Relaxed structures from a DFT study of C on B's site next to O on N's site in BN (F-43m)

They can include metastable forms, forms that only their symmetry keeps from distorting, and reference structures, such as a clean host or a free molecule. Many lattices were held, and may come from another functional. Learned potentials proposed many of the starting structures, and made any amorphous part.

A supercell with the defect (107 B, 1 C, 107 N and 1 O atoms, charge -1, net moment 1 μB), relaxed in HSE06:
216
Lattice="0 10.8294 0 -10.8294 0 0 0 0 10.8294" pbc="T T T"
B -9.035 1.785 0.001
B -7.224 3.607 0
B -9.021 5.422 0.005
B -10.798 7.242 0.002
B -3.607 7.224 0
B -5.422 9.021 0.005
B -1.785 9.035 0.001
B -7.242 10.799 0.003
B -10.399 10.399 0.236
C -9.3 9.301 0.533
N -9.873 0.869 0.933
N -6.333 0.889 0.906
N -2.698 0.897 0.893
N -8.122 2.7 0.903
N -4.514 2.703 0.899
N -0.896 2.699 0.893
N -9.925 4.512 0.904
N -6.315 4.508 0.901
N -2.703 4.515 0.899
N -8.118 6.316 0.91
N -4.508 6.315 0.901
N -0.889 6.334 0.906
N -6.316 8.119 0.91
N -2.7 8.123 0.903
N -4.512 9.925 0.904
N -0.869 9.873 0.932
N -9.92 8.11 1.037
N -8.11 9.921 1.037
B -10.827 1.781 1.784
B -7.218 1.807 1.812
B -3.601 1.798 1.792
B -9.025 3.606 1.803
B -5.412 3.607 1.8
B -1.798 3.602 1.792
B -10.823 5.414 1.806
B -7.216 5.414 1.801
B -3.607 5.413 1.8
B -9 7.195 1.846
B -5.414 7.217 1.801
B -1.807 7.219 1.812
B -7.195 9.001 1.846
B -3.605 9.025 1.802
B -5.414 10.823 1.806
B -1.78 10.828 1.784
B -8.988 0.036 1.911
B -0.036 8.989 1.91
N -4.511 0.902 2.702
N -0.897 0.898 2.705
N -9.926 2.702 2.704
N -6.313 2.708 2.707
N -2.706 2.706 2.699
N -8.119 4.509 2.708
N -4.51 4.51 2.704
N -0.902 4.511 2.702
N -9.924 6.305 2.727
N -6.312 6.313 2.711
N -2.708 6.313 2.707
N -8.108 8.108 2.742
N -4.508 8.12 2.708
N -6.304 9.924 2.727
N -2.701 9.926 2.703
N -8.101 0.926 2.761
N -0.926 8.101 2.761
N -9.93 9.93 2.782
B -7.205 0.003 3.634
B -3.608 0.001 3.602
B -0.006 0.006 3.637
B -9.023 1.821 3.629
B -5.411 1.805 3.607
B -1.805 1.805 3.6
B -7.218 3.611 3.61
B -3.608 3.608 3.602
B 0 3.608 3.602
B -9.022 5.406 3.617
B -5.412 5.412 3.608
B -1.805 5.411 3.607
B -7.21 7.21 3.626
B -3.611 7.218 3.609
B -0.003 7.205 3.634
B -9.02 9.02 3.645
B -5.406 9.022 3.617
B -1.821 9.024 3.629
N -9.93 0.916 4.524
N -6.309 0.906 4.519
N -2.712 0.907 4.504
N -8.12 2.718 4.519
N -4.513 2.709 4.507
N -0.906 2.713 4.504
N -9.927 4.511 4.511
N -6.315 4.511 4.511
N -2.709 4.513 4.507
N -8.118 6.309 4.521
N -4.511 6.315 4.511
N -0.906 6.309 4.519
N -9.928 8.114 4.528
N -6.309 8.118 4.521
N -2.718 8.121 4.519
N -8.113 9.928 4.528
N -4.511 9.928 4.511
N -0.915 9.93 4.524
B -9.025 0.007 5.42
B -5.413 0.002 5.417
B -1.819 0.007 5.413
B -7.218 1.81 5.417
B -3.615 1.809 5.41
B -0.007 1.819 5.413
B -9.026 3.618 5.414
B -5.415 3.611 5.413
B -1.809 3.615 5.41
B -7.217 5.411 5.42
B -3.61 5.415 5.413
B -0.002 5.414 5.417
B -9.022 7.214 5.425
B -5.41 7.217 5.42
B -1.809 7.218 5.417
B -7.214 9.022 5.425
B -3.618 9.026 5.414
B -0.007 9.025 5.42
N -8.121 0.911 6.312
N -4.521 0.907 6.312
N -0.918 0.918 6.303
N -9.932 2.728 6.305
N -6.319 2.71 6.317
N -2.716 2.716 6.307
N -8.122 4.51 6.316
N -4.514 4.514 6.314
N -0.906 4.521 6.312
N -9.928 6.314 6.318
N -6.313 6.313 6.316
N -2.709 6.319 6.317
N -8.12 8.12 6.317
N -4.509 8.122 6.316
N -0.911 8.121 6.312
N -9.933 9.933 6.307
N -6.314 9.928 6.318
N -2.728 9.932 6.305
B -3.623 0.009 7.217
B -0.019 0.019 7.194
B -9.036 1.828 7.199
B -5.421 1.807 7.22
B -1.819 1.819 7.215
B -7.221 3.611 7.222
B -3.615 3.615 7.217
B -0.009 3.623 7.217
B -9.02 5.413 7.223
B -5.415 5.415 7.221
B -1.806 5.421 7.219
B -10.827 7.224 7.218
B -7.216 7.216 7.224
B -3.61 7.222 7.222
B -9.027 9.027 7.212
B -5.413 9.021 7.223
B -1.828 9.036 7.199
B -7.224 10.827 7.218
N -9.936 0.949 8.063
N -6.324 0.9 8.123
N -2.737 0.914 8.097
N -8.126 2.709 8.122
N -4.522 2.712 8.117
N -0.914 2.737 8.097
N -9.928 4.517 8.126
N -6.318 4.51 8.12
N -2.712 4.522 8.117
N -8.122 6.303 8.105
N -4.51 6.318 8.12
N -0.9 6.324 8.123
N -9.931 8.134 8.107
N -6.302 8.122 8.105
N -2.709 8.126 8.122
N -8.134 9.931 8.107
N -4.517 9.928 8.126
N -0.949 9.936 8.063
B -9.055 0.039 8.935
B -0.039 9.055 8.935
B -1.803 0.045 9.024
B -7.231 1.795 9.023
B -3.617 1.812 9.018
B -0.045 1.804 9.025
B -9.032 3.606 9.031
B -5.42 3.61 9.022
B -1.812 3.617 9.018
B -10.823 5.425 9.032
B -7.219 5.417 9.023
B -3.609 5.42 9.022
B -8.992 7.246 9.041
B -5.417 7.219 9.023
B -1.795 7.231 9.023
B -7.246 8.992 9.041
B -3.606 9.032 9.031
B -5.425 10.823 9.032
O -10.11 10.11 9.598
N -0.979 0.979 9.845
N -8.154 0.871 9.923
N -4.518 0.901 9.927
N -9.932 2.701 9.929
N -6.326 2.699 9.927
N -2.73 2.73 9.919
N -8.123 4.512 9.929
N -4.514 4.514 9.925
N -0.9 4.518 9.927
N -9.917 6.332 9.936
N -6.301 6.302 9.926
N -2.699 6.326 9.927
N -8.056 8.056 9.858
N -4.512 8.123 9.929
N -0.87 8.154 9.923
N -6.332 9.918 9.937
N -2.701 9.932 9.929
B -3.601 -0.001 10.828
B -5.421 1.797 10.828
B -1.791 1.791 10.781
B -10.828 3.601 10.828
B -3.612 3.612 10.819
B -5.413 5.414 10.822
B -1.796 5.421 10.828
B -7.237 7.237 10.797
